First-principles data

Compound, Space group, Case, Method, Remark, Result
tetragonal lead tetroxide, -, "Pb-site P (P(Pb)) (3-fold site), 1 in every 12 substituted", HSE06, -, theoretical ε(lowest unoccupied) − ε(highest occupied) 0.000 eV
B20 iron monosilicide, -, "Fe-site Ti (Ti(Fe)), 1 in every 16 substituted", r2SCAN, -, theoretical ε(lowest unoccupied) − ε(highest occupied) 0.000 eV
AlAsGa5Sb5, #156, "neutral Sb-site vacancy (V(Sb)) (site 4 of 5), 36-atom simulation cell", PBEsol, -, theoretical ε(lowest unoccupied) − ε(highest occupied) 0.000 eV
MoN2Na4O2, #2, "O-site Cl (Cl(O)) (4-fold site), 1 in every 8 substituted", PBEsol, -, theoretical ε(lowest unoccupied) − ε(highest occupied) 0.366 eV
Pb2Se2SnTe, #164, "Te-site Bi (Bi(Te)), 1 in every 4 substituted", HSE06, -, theoretical ε(lowest unoccupied) − ε(highest occupied) 0.000 eV
ZrPdSi (zirconium palladium silicide), #62, -, TPSS, -, theoretical ε(lowest unoccupied) − ε(highest occupied) 0.000 eV
In8PAs6Sb, Cm, "Pb substituting for In (site 8 of 8), 1 in 16", HSE06, -, theoretical ε(lowest unoccupied) − ε(highest occupied) 0.000 eV
Sb4Te3, #166, "Sb-site Ni (Ni(Sb)) (3-fold site), 1 in every 16 substituted", HSE06, -, theoretical ε(lowest unoccupied) − ε(highest occupied) 0.000 eV
KScTl2I6 (potassium scandium thallium iodide), #146, "neutral Tl-site vacancy (V(Tl)) (site 1 of 2), 30-atom simulation cell", LC-ωPBE, -, theoretical ε(lowest unoccupied) − ε(highest occupied) 4.328 eV; total spin moment ms of the cell 1 μ_B; largest local magnetic moment (spin contribution) 0.287 μ_B
Zn3In2Se6 (zinc indium selenide), #156, -, SCAN+rVV10, -, theoretical ε(lowest unoccupied) − ε(highest occupied) 0.020 eV
SrSi2-type barium disilicide, -, -, optB86b-vdW, -, theoretical ε(lowest unoccupied) − ε(highest occupied) 0.000 eV
Rb3SbF6, R3, "O substituting for F (site 1 of 2), 1 in 24", HISS, -, theoretical ε(lowest unoccupied) − ε(highest occupied) 2.123 eV; total spin moment ms of the cell 1 μ_B
CdHgZnTe3, P3m1, "In substituting for Zn (site 2 of 2), 1 in 8", PBEsol+D3(BJ), -, theoretical ε(lowest unoccupied) − ε(highest occupied) 0.000 eV
CdHg2Te3 (cadmium mercury telluride), #25, -, SCAN, -, theoretical ε(lowest unoccupied) − ε(highest occupied) 0.000 eV
AsBiCoO5, #2, "neutral Li interstitial (Li(i)), 32-atom simulation cell", HSE06, -, theoretical ε(lowest unoccupied) − ε(highest occupied) 0.735 eV; total spin moment ms of the cell 11 μ_B; largest local magnetic moment (spin contribution) 2.685 μ_B
orthorhombic CuGeO3, Pmma, "Bi substituting for Cu, 1 in 6", HISS, not the ground state, theoretical ε(lowest unoccupied) − ε(highest occupied) 0.831 eV; total spin moment ms of the cell 4 μ_B; largest local magnetic moment (spin contribution) 0.798 μ_B
CuPtF6 (copper platinum fluoride), #2, "Cu-site Cr (Cr(Cu)) (site 1 of 2), 1 in every 6 substituted", HSE06, "doubtful: the k-mesh, or the interpolation on it, may be too coarse", theoretical ε(lowest unoccupied) − ε(highest occupied) 0.131 eV
Mg2ScBiO6 (magnesium scandium bismuth oxide), #146, -, HSE06, -, theoretical ε(lowest unoccupied) − ε(highest occupied) 3.555 eV
CGe6Si5Sn2, #1, "neutral C-on-Ge antisite defect (C(Ge)) (site 5 of 6), 28-atom simulation cell", HSE06, -, theoretical ε(lowest unoccupied) − ε(highest occupied) 0.000 eV
Zr3TiTe8, -, "As substituting for Te (next to 1 Ti and 2 Zr) in a sheet, 1 in 24", HSE06, -, theoretical ε(lowest unoccupied) − ε(highest occupied) 0.000 eV
K2Li4AsSb, Pmm2, "Si substituting for Sb, 1 in 4", HSE06, -, theoretical ε(lowest unoccupied) − ε(highest occupied) 0.620 eV; total spin moment ms of the cell 0.999 μ_B; largest local magnetic moment (spin contribution) 0.185 μ_B
CaLu2Po4, #10, "neutral Po-site vacancy (V(Po)) (5-fold site), 28-atom simulation cell", AM05, -, theoretical ε(lowest unoccupied) − ε(highest occupied) 0.087 eV
ordered In0.8Ga0.2P0.4Sb0.6, #1, -, mBEEF, -, theoretical ε(lowest unoccupied) − ε(highest occupied) 0.000 eV
AuAgF5 (gold silver fluoride), #15, "Ag-site Cd (Cd(Ag)), 1 in every 4 substituted", M06-SX, -, theoretical ε(lowest unoccupied) − ε(highest occupied) 3.057 eV; total spin moment ms of the cell 1 μ_B; largest local magnetic moment (spin contribution) 0.682 μ_B
InGa2Al4N7 (indium gallium aluminum nitride), #160, "neutral Al-site vacancy (V(Al)) (site 3 of 4), 42-atom simulation cell", DSH, -, theoretical ε(lowest unoccupied) − ε(highest occupied) 0.803 eV; total spin moment ms of the cell 3 μ_B; largest local magnetic moment (spin contribution) 0.628 μ_B
CsHgFCl2, P21/m, "O substituting for F, 1 in 6", DD-PBE0, -, theoretical ε(lowest unoccupied) − ε(highest occupied) 4.746 eV; total spin moment ms of the cell 1 μ_B; largest local magnetic moment (spin contribution) 0.774 μ_B
H2NiC2N4, #58, "Ni-site Ga (Ga(Ni)), 1 in every 4 substituted", HSE06, -, theoretical ε(lowest unoccupied) − ε(highest occupied) 1.069 eV; total spin moment ms of the cell 5 μ_B; largest local magnetic moment (spin contribution) 1.703 μ_B
KCaCl3, Cmcm, "Bi substituting for Ca, 1 in 6", DD-r2SCANH, -, theoretical ε(lowest unoccupied) − ε(highest occupied) 3.917 eV; total spin moment ms of the cell 1 μ_B; largest local magnetic moment (spin contribution) 0.464 μ_B
Cu2ZnSnSSe3, P1, "Pb substituting for Sn, 1 in 4", HSE12, -, theoretical ε(lowest unoccupied) − ε(highest occupied) 0.689 eV
CdHg3Te4, P-4m2, -, mBEEF, -, theoretical ε(lowest unoccupied) − ε(highest occupied) 0.000 eV
VMn3Te8 (vanadium manganese telluride), -, "neutral vanadium-on-Te antisite defect (next to 3 Mn) in a sheet, 36-atom simulation cell", HSE06, "doubtful: the moment doesn't fit the electron count, so bands are partly filled on this k-mesh", theoretical ε(lowest unoccupied) − ε(highest occupied) 0.000 eV; total spin moment ms of the cell 37.43 μ_B; largest local magnetic moment (spin contribution) 4.148 μ_B
Sb6Se4Te5, #12, "Se-site Cl (Cl(Se)) (3-fold site), 1 in every 12 substituted", rVV10, -, theoretical ε(lowest unoccupied) − ε(highest occupied) 0.000 eV